Computed values

Within HISS, an Os substitutional on Ge in tetragonal germanium(IV) oxide (net spin 3 μB at charge +1 and 2 μB at charge 0) (remark: the spin is unsure) is found to have a mass-weighted displacement ΔQ between the charge states (+1/0) of 1.00 amu^½ Å and a largest displacement of an atom between the charge states (+1/0) of 0.05 Å.